Calculated properties

r²SCAN run on K3In(IO3)6 (P-1, triclinic) finished: nearest neighbours (I–O) = 1.79 Å, nearest neighbours (In–O) = 2.14 Å, nearest neighbours (K–O) = 2.69 Å
r2SCAN shifted to the HSE06 gap run on K2CdNp3O12 (C2/m, monoclinic) finished: refractive index at long wavelengths = 1.95, electronic permittivity = 3.79, refractive index at 589 nm = 2.02, birefringence at long wavelengths = 0.056, birefringence at 589 nm = 0.089, Abbe number = 18
r²SCAN run on Ti4InC2As (P-6m2, hexagonal) finished: electrons per atom (filled shells, C 2p) = 3.4, band centre from the Fermi level (filled shells, C 2p) = -3.39 eV, electrons per atom (filled shells, As 4s) = 1.6, band centre from the Fermi level (filled shells, As 4s) = -11.25 eV, electrons per atom (filled shells, As 4p) = 3.7, band centre from the Fermi level (filled shells, As 4p) = -3.41 eV
r2SCAN shifted to the HSE06 gap run on Cm3Re2O10 (C2/m, monoclinic) finished: theoretical onset above band gap = 0.18 eV, onset of direct absorption at 10 per μm = 1.41 eV, direct absorption at 589 nm = 10 per μm, efficiency of an ideal solar cell 0.5 μm thick by direct absorption = 27.1 %
r²SCAN run on CsK2PaF8 (I-4m2, tetragonal) finished: distance to the next conduction band = 0.00 eV, hole mass = 20 m_e, hole density of states mass = 24 m_e, effective density of valence states at 300 K = 3e+21 per cm³, distance to the next valence band = 0.01 eV
r²SCAN run on SrAu6Ge4 (I-42m) finished: unscreened plasma energy of free electrons = 3.99 eV, least unscreened plasma energy over polarisations = 3.85 eV, lowest plasmon = 12.32 eV, plasmonic quality −ε1/ε2 at 633 nm = 0.42, sunlight absorbed by an opaque piece = 33 %, daylight through a 10 nm film = 21 %
HSE06 run on CsCrP2Se2S5 (C2, monoclinic) finished: theoretical band gap = 2.81 eV
r2SCAN+rVV10 run on Na3PaSn2Te6 (C2/m, monoclinic) finished: electrons per atom (filled shells, Pa 6d) = 2.9, electrons per atom (filled shells, Pa 5f) = 1.7, band centre from the valence band top (filled shells, Pa 5f) = -1.19 eV, electrons per atom (filled shells, Sn 5s) = 1.9, band centre from the valence band top (filled shells, Sn 5s) = -5.56 eV, electrons per atom (filled shells, Sn 5p) = 1.9